When Ti2N (space group P-31m) is calculated with PBEsol (remark: without LO-TO splitting), the highest zone-center phonon frequency is 605 cm-1.
We ran r2SCAN+rVV10 on CuLaO₃ (space group No. 40) and found that its hole mass (harmonic mean over directions) is 4.918 m_e.
When MnCuRbTe₂ (space group No. 44) is calculated with SOGGA, the largest spin moment on one atom is 3.931 μB.
When a neutral vacancy on the Mg sublattice (V_Mg) in Mg₂K₂Si₂O₇ (space group No. 162) (periodic cell with 39 atoms) is calculated with HSE06, the calculated widest gap near the Fermi level is 5.967 eV, the calculated gap between filled and empty levels is 0.000 eV, the net spin moment of the cell is 2 μB and the largest spin moment on one atom is 0.252 μB.
We ran LDA on Ti₃S₄Te₂ (space group No. 12) and found that its calculated band gap is 0.00 eV.
When the (110) surface plane of AlAg₄Au₅ (space group No. 123) (8.3 Å thick) is calculated with PBEsol (remark: doubtful), the density of states within about 0.2 eV of the Fermi level is 0.275 states/eV per atom.
When Pb₄SrSe₂S₃ (space group No. 71) is calculated with BEEF-vdW, the energy of mixing from SrPb4Se5 and SrPb4S5 in the Immm structure is 16.83 meV/atom.
We ran LDA on alpha-Ga4GeO8 (space group C2/m) and found that its calculated widest gap near the Fermi level is 2.303 eV and its calculated gap between filled and empty levels is 2.303 eV.
When ordered FeAsSb₀.₇₅P₀.₂₅ (space group No. 8) is calculated with r2SCAN, the formation energy is 0.00 eV/atom.
When the (001) surface plane of Ni₄Co (space group No. 87) (3.5 Å thick) is calculated with BLYP, the work function is 4.66 eV.
We ran PBEsol on a (100)-oriented film of Al₃Sc₂Ge₂ (ca. 10 Å thick, in the ordered crystal's own setting, outermost Al sites occupied by Mg) and found that its mean distance to the nearest neighbour is 2.649 Å, its height between the outermost atoms is 8.812 Å and its distance from a replaced site to the nearest atom of the rest of the film is 2.699 Å.
When CoIr₂Zr (space group No. 12) is calculated with r2SCAN+rVV10 (remark: doubtful: a missing or small moment may come from starting with too little spin, or none), the density of states within about 0.4 eV of the Fermi level is 0.862 states/eV per atom.
We ran PBEsol on the (110) surface plane of IrRu₂Sc₃ (space group No. 123) (4.5 Å thick) and found that its density of states within about 0.2 eV of the Fermi level is 1.105 states/eV per atom.
We ran HSE06 on an Ag dopant on a Ge site (Ag_Ge) in Y₅Ge₃ (space group No. 193) (1 of 12 replaced) and found that its substitution energy is 2.46 eV.
We ran r2SCAN on a Pb dopant on a Sc site (Pb_Sc) (5-fold site) in Zn₂Sc₂O₅ (space group No. 160) (1 of 8 replaced) and found that its substitution energy is 8.75 eV.
We ran LDA on a Na dopant on an Al site (Na_Al) in Al₂MgO₄ (space group No. 63) (Na doping level: 8.33%) and found that its net spin moment of the cell is 1.999 μB and its largest spin moment on one atom is 0.447 μB.
When the (110) surface of Li2BrI (space group I-42d) (8.6 Å film) is calculated with r2SCAN+D4, the ionization energy is 6.99 eV.
When a neutral Sn-on-Pt antisite in Pt2Pd8Sn (space group P-1) (33-atom cell, from the pure elements) is calculated with optB88-vdW (remark: doubtful: it includes the strain energy of another functional's geometry), the formation energy is -0.97 eV.
We ran r2SCAN-L on ScSeS (space group No. 2) (remark: doubtful) and found that its mean electron effective mass is 0.64 m_e.
When CrFe3Sb4 (space group P-3m1) is calculated with HSE06 (remark: doubtful: it includes the strain energy of another functional's geometry), the formation energy is 0.22 eV/atom.
When Al4NPAs2 (space group I-42m) is calculated with PBEsol (remark: doubtful), the static dielectric constant is 12.7.
When the (110) surface plane of Cr₅Mo₄ (space group No. 139) (18.9 Å thick) is calculated with HSE06, the work function is 4.84 eV.
We ran r2SCAN+rVV10 on Zn₂Ca₃Si₄ (space group No. 12) and found that its density of states within about 0.2 eV of the Fermi level is 0.265 states/eV per atom.
We ran optB88-vdW on a neutral vacancy on the Pd sublattice (V_Pd) in ZnPd₄Ti₄ (space group No. 139) (periodic cell with 27 atoms) and found that its density of states within about 0.4 eV of the Fermi level is 1.009 states/eV per atom.